First-principles data

ordered GaTe0.5S0.5 in P4/mmm
functional: DFT (PBEsol)
D(E) averaged from about 0.2 eV below to about 0.2 eV above EF: 0.320 states/eV per atom
⟨vF⟩: 9.400 10⁵ m/s

TiNbCN in P3m1
functional: DFT (PBE)
D(E) averaged from about 0.2 eV below to about 0.2 eV above EF: 0.750 states/eV per atom
⟨vF⟩: 2.388 10⁵ m/s

orthorhombic NiGe in Pnma, -3.6% biaxial strain parallel to (001), zero out-of-plane strain
functional: DFT (PBEsol)
D(E) averaged from about 0.2 eV below to about 0.2 eV above EF: 0.297 states/eV per atom
strain energy per atom: 43.82 meV/atom
average in-plane stress (tensile positive): -16.16 GPa

TaNbWC3 in Imm2
functional: DFT (PBE)
D(E) averaged from about 0.2 eV below to about 0.2 eV above EF: 0.397 states/eV per atom
intraband plasma frequency ωp (isotropic average): 6.842 eV
ρ × λ (directional average): 7.754 10⁻¹⁶ Ω m²

PbSiGe2 in Pmm2, +4.5% [100] uniaxial strain
functional: LAK
remark: doubtful
D(E) averaged from about 0.2 eV below to about 0.2 eV above EF: 0.054 states/eV per atom

SbNbS4 in P-6m2
functional: rev-vdW-DF2
D(E) averaged from about 0.2 eV below to about 0.2 eV above EF: 0.670 states/eV per atom

A15 Mo3Ga in Pm-3n, -1% isotropic strain within the (001) plane
functional: DFT (PBE)
D(E) averaged from about 0.2 eV below to about 0.2 eV above EF: 0.461 states/eV per atom
strain energy per atom: 5.031 meV/atom
average in-plane stress (tensile positive): -5.032 GPa

PtNiCu2Al4 in Pmmm, -1% isotropic strain within the (001) plane
functional: DFT (LDA)
D(E) averaged from about 0.2 eV below to about 0.2 eV above EF: 0.244 states/eV per atom

Li3Ga in Fm-3m, -0.5% [111] uniaxial strain
functional: DFT (LDA)
D(E) averaged from about 0.2 eV below to about 0.2 eV above EF: 0.407 states/eV per atom
⟨vF⟩: 7.924 10⁵ m/s

Ti4WC5 in R-3m, +2% [0001] uniaxial strain
functional: rev-vdW-DF2
D(E) averaged from about 0.2 eV below to about 0.2 eV above EF: 0.227 states/eV per atom

TaWMoSi6 in Cm, +1.5% shear strain between [100] and [010]
functional: DFT (r2SCAN)
D(E) averaged from about 0.2 eV below to about 0.2 eV above EF: 0.240 states/eV per atom

γ-ZrH in P42/mmc
functional: SCAN
D(E) averaged from about 0.2 eV below to about 0.2 eV above EF: 0.473 states/eV per atom
⟨vF⟩: 3.951 10⁵ m/s